DFT results

r2SCAN + SOC predicts that BaAg₂GeTe₃S (space group #1) has a valence-band spin splitting of 61 meV, a k-linear spin-splitting coefficient of the valence band of 0.67 eV Å, a conduction-band spin splitting of 38 meV and a conduction-band spin-splitting coefficient α of 0.68 eV Å.
r2SCAN + SOC gives C₁₂H₈Cl₂N₂ (space group #14) a valence-band spin splitting of 0.00 meV, a k-linear spin-splitting coefficient of the valence band of 0.00 eV Å, a conduction-band spin splitting of 0.00 meV and a conduction-band spin-splitting coefficient α of 0.00 eV Å.
r2SCAN + SOC gives Lu₃Y₁₃O₂₄ (space group #5) a valence-band spin splitting of 35 meV and a conduction-band spin splitting of 0.00 meV.
r2SCAN + SOC predicts that Mg₃TeO₆ (space group #148) has a valence-band spin splitting of 0.00 meV, a k-linear spin-splitting coefficient of the valence band of 0.00 eV Å, a conduction-band spin splitting of 0.00 meV and a conduction-band spin-splitting coefficient α of 0.00 eV Å.
r2SCAN + SOC gives K₂PbZn₂Se₄ (space group #12) a valence-band spin splitting of 0.00 meV, a k-linear spin-splitting coefficient of the valence band of 0.00 eV Å, a conduction-band spin splitting of 0.00 meV and a conduction-band spin-splitting coefficient α of 0.00 eV Å.
r2SCAN + SOC predicts that BaCa6O(PO4)4 (space group R-3m) has a valence-band spin splitting of 0.00 meV, a k-linear spin-splitting coefficient of the valence band of 0.00 eV Å, a conduction-band spin splitting of 0.00 meV and a conduction-band spin-splitting coefficient α of 0.00 eV Å.
r2SCAN + SOC predicts that C₁₀H₁₀Br₂Cl₄N₂O₂U (space group #12) has a valence-band spin splitting of 0.00 meV, a k-linear spin-splitting coefficient of the valence band of 0.00 eV Å, a conduction-band spin splitting of 0.00 meV and a conduction-band spin-splitting coefficient α of 0.00 eV Å.
r2SCAN + SOC predicts that Na₄B₂O₅ (space group #15) has a valence-band spin splitting of 0.00 meV, a k-linear spin-splitting coefficient of the valence band of 0.00 eV Å, a conduction-band spin splitting of 0.00 meV and a conduction-band spin-splitting coefficient α of 0.00 eV Å.
r2SCAN + SOC gives AuCl (space group #138) a valence-band spin splitting of 0.00 meV, a k-linear spin-splitting coefficient of the valence band of 0.00 eV Å, a conduction-band spin splitting of 0.00 meV and a conduction-band spin-splitting coefficient α of 0.00 eV Å.
r2SCAN + SOC predicts that ZnB₂O₄ (space group #15) has a valence-band spin splitting of 0.00 meV, a k-linear spin-splitting coefficient of the valence band of 0.00 eV Å, a conduction-band spin splitting of 0.00 meV and a conduction-band spin-splitting coefficient α of 0.00 eV Å.
r2SCAN + SOC predicts that Na₂Al₂TeS₃ (space group #5) has a valence-band spin splitting of 120 meV, a k-linear spin-splitting coefficient of the valence band of 0.41 eV Å and a conduction-band spin splitting of 0.00 meV.
r2SCAN + SOC gives SrRhF₅ (space group #14) a valence-band spin splitting of 0.00 meV, a k-linear spin-splitting coefficient of the valence band of 0.00 eV Å, a conduction-band spin splitting of 0.00 meV and a conduction-band spin-splitting coefficient α of 0.00 eV Å.
r2SCAN + SOC gives PtAlTaO6 (space group P42nm) a valence-band spin splitting of 0.00 meV, a conduction-band spin splitting of 0.00 meV and a conduction-band spin-splitting coefficient α of 0.05 eV Å.
r2SCAN + SOC predicts that C₄H₁₂Cl₃CuN₂ (space group #15) has a valence-band spin splitting of 0.00 meV, a k-linear spin-splitting coefficient of the valence band of 0.00 eV Å, a conduction-band spin splitting of 0.00 meV and a conduction-band spin-splitting coefficient α of 0.00 eV Å.
r2SCAN + SOC gives Ag₂Zr(BO₃)₂ (space group #12) a valence-band spin splitting of 0.00 meV, a k-linear spin-splitting coefficient of the valence band of 0.00 eV Å, a conduction-band spin splitting of 0.00 meV and a conduction-band spin-splitting coefficient α of 0.00 eV Å.
r2SCAN + SOC gives Li2TcGaH6 (space group Cm) a valence-band spin splitting of 10 meV, a k-linear spin-splitting coefficient of the valence band of 0.06 eV Å, a conduction-band spin splitting of 10 meV and a conduction-band spin-splitting coefficient α of 0.11 eV Å.
r2SCAN + SOC gives KAl3(SO4)2(OH)6 (space group R-3m) a valence-band spin splitting of 0.00 meV, a k-linear spin-splitting coefficient of the valence band of 0.00 eV Å, a conduction-band spin splitting of 0.00 meV and a conduction-band spin-splitting coefficient α of 0.00 eV Å.
r2SCAN + SOC gives BaZrSe3 (space group Pnma) a valence-band spin splitting of 0.00 meV, a k-linear spin-splitting coefficient of the valence band of 0.00 eV Å, a conduction-band spin splitting of 0.00 meV and a conduction-band spin-splitting coefficient α of 0.00 eV Å.
r2SCAN + SOC gives Pb3(XeF2)11(PF6)6 (space group C2/m) a valence-band spin splitting of 0.00 meV, a k-linear spin-splitting coefficient of the valence band of 0.00 eV Å, a conduction-band spin splitting of 0.00 meV and a conduction-band spin-splitting coefficient α of 0.00 eV Å.
r2SCAN + SOC predicts that C₁₄H₁₄O₂Se (space group #2) has a valence-band spin splitting of 0.00 meV, a k-linear spin-splitting coefficient of the valence band of 0.00 eV Å, a conduction-band spin splitting of 0.00 meV and a conduction-band spin-splitting coefficient α of 0.00 eV Å.
r2SCAN + SOC predicts that Ba₃YAs₃ (space group #14) has a valence-band spin splitting of 0.00 meV, a k-linear spin-splitting coefficient of the valence band of 0.00 eV Å, a conduction-band spin splitting of 0.00 meV and a conduction-band spin-splitting coefficient α of 0.00 eV Å.
r2SCAN + SOC gives ilmenite NaBiO₃ (space group #148) a valence-band spin splitting of 0.00 meV, a k-linear spin-splitting coefficient of the valence band of 0.00 eV Å, a conduction-band spin splitting of 0.00 meV and a conduction-band spin-splitting coefficient α of 0.00 eV Å.
r2SCAN + SOC gives CaSn₂O₃ (space group #62) a valence-band spin splitting of 0.00 meV, a k-linear spin-splitting coefficient of the valence band of 0.00 eV Å, a conduction-band spin splitting of 0.00 meV and a conduction-band spin-splitting coefficient α of 0.00 eV Å.
r2SCAN + SOC gives Na2ReN3 (space group Cmc21) a valence-band spin splitting of 2 meV, a conduction-band spin splitting of 120 meV and a conduction-band spin-splitting coefficient α of 0.48 eV Å.